1. MgAg₂TeSe₄ (Imma, no. 74), In_Mg, 1 in 4: OFR2 density of states within about 0.4 eV of the Fermi level 0.205 states/eV per atom
2. MgZnGa2Al2O8 (Imm2), neutral O vacancy (next to 1 Al, 2 Ga and 1 Mg), 28-atom cell, from the pure elements: GGA-PBEsol formation energy 5.65 eV
3. WTi₂C₂Si (P6₃/mmc, no. 194), Bi_Si, 1 in 8: MACE-MPA-0 (machine-learned potential) substitution energy 1.32 eV
4. Zr₃TaWC₅ (R3m, no. 160), Hf_Zr (site 3 of 3), 1 in 12: r²SCAN density of states within about 0.4 eV of the Fermi level 0.207 states/eV per atom
5. Ni₂AgCu₅ (Pmm2, no. 25), (110) face, 4.2 Å film: r2SCAN+rVV10 density of states within about 0.2 eV of the Fermi level 0.851 states/eV per atom
6. Sc₄SbTeS₂ (P2/m, no. 10): r2SCAN-L density of states within about 0.4 eV of the Fermi level 0.500 states/eV per atom
7. CoNi₂Te₂ (Ibam, no. 72), (010) face, 5.2 Å film: r2SCAN+rVV10 density of states within about 0.2 eV of the Fermi level 1.117 states/eV per atom
8. Cu₂Al₃ (P3̄m1, no. 164), As_Cu, 1 in 12: MVS density of states within about 0.4 eV of the Fermi level 0.225 states/eV per atom
9. RuPt₂O₆ (P3̄1m, no. 162): rVV10 formation energy -0.69 eV/atom
10. SmB₂C₂ (P4/mbm, no. 127): GGA-PBEsol volume 10.6 Å³/atom
11. Y₂IrPt₃Al₄ (P4̄m2, no. 115): r²SCAN density of states within about 0.4 eV of the Fermi level 0.509 states/eV per atom
12. Ti₂Mo₅ (R3̄m, no. 166), Pb_Mo (site 2 of 3), 1 in 20: vdW-DF-cx density of states within about 0.4 eV of the Fermi level 0.820 states/eV per atom
13. BaCo₂Ge₂ (I4/mmm, no. 139), (100) face, 7.9 Å film: HSE06 work function 3.12 eV
14. Sc₃Ru₂Ir (P3̄m1, no. 164): PET-OMat-S (machine-learned potential) shear modulus (Hill average) 59.42 GPa, Young's modulus (Hill average) 157.4 GPa, elastic constant C11 224.8 GPa, elastic constant C12 107.0 GPa, elastic constant C13 116.7 GPa, elastic constant C33 215.5 GPa
15. La4SbSe2S (Imma), (110) surface, 12.2 Å film: GGA-PBEsol surface energy 0.56 J/m2
16. Ti₄NbGa₃ (I4/mmm, no. 139), (100) face, 10.9 Å film: optB88-vdW (remark: doubtful: it includes the strain energy of another functional's geometry) surface energy 1.92 J/m2